When orthorhombic FeIrZn (Imm2, No. 44) is calculated with DFT (r2SCAN), the average imaginary part of the interband relative permittivity (800–2500 nm) is 33.

We ran DFT (r2SCAN) on hexagonal Ti₅Ru (P6₃/mmc, No. 194) and found that its average imaginary part of the interband relative permittivity (800–2500 nm) is 53.

We ran DFT (r2SCAN) on tetragonal RuZn₃ (I4/mmm, No. 139) and found that its average imaginary part of the interband relative permittivity (800–2500 nm) is 25.

When orthorhombic ZrIr (Cmcm, No. 63) is calculated with DFT (r2SCAN), the average imaginary part of the interband relative permittivity (800–2500 nm) is 35.

When monoclinic Mg₂AlSi (P2₁/m, No. 11) is calculated with DFT (r2SCAN), the average imaginary part of the interband relative permittivity (800–2500 nm) is 32.

When trigonal La₃Rh₂ (P-3m1, No. 164) is calculated with DFT (r2SCAN), the average imaginary part of the interband relative permittivity (800–2500 nm) is 28.

We ran DFT (r2SCAN) on tetragonal NbIr₃Ga₂ (P4/mmm, No. 123) and found that its average imaginary part of the interband relative permittivity (800–2500 nm) is 12.

When rhombohedral V₂Mo₂Al₃ (R-3m, No. 166) is calculated with DFT (r2SCAN), the average imaginary part of the interband relative permittivity (800–2500 nm) is 43.

When monoclinic Mg₃Zn₂As₄ (C2/m, No. 12) is calculated with DFT (r2SCAN), the average imaginary part of the interband relative permittivity (800–2500 nm) is 2.7.

We ran DFT (r2SCAN) on monoclinic Th₃Ir₂Ge₄ (C2/m, No. 12) and found that its average imaginary part of the interband relative permittivity (800–2500 nm) is 33.

We ran DFT (r2SCAN) on rhombohedral Sc₄Pd₂InGa (R-3m, No. 166) and found that its average imaginary part of the interband relative permittivity (800–2500 nm) is 10.

We ran DFT (r2SCAN) on tetragonal BaZn₂SnSi (I4mm, No. 107) and found that its average imaginary part of the interband relative permittivity (800–2500 nm) is 17.

We ran DFT (r2SCAN) on rhombohedral Mg₃Pd₃In (R-3m, No. 166) and found that its average imaginary part of the interband relative permittivity (800–2500 nm) is 43.

We ran DFT (r2SCAN) on trigonal RhIr₂ (P-3m1, No. 164) and found that its average imaginary part of the interband relative permittivity (800–2500 nm) is 60.

We ran DFT (r2SCAN) on tetragonal Ca₂Zn₃GaAl₄ (P-4m2, No. 115) and found that its average imaginary part of the interband relative permittivity (800–2500 nm) is 19.

We ran DFT (r2SCAN) on tetragonal Y₅Al₃C₄ (P4/mbm, No. 127) and found that its average imaginary part of the interband relative permittivity (800–2500 nm) is 12.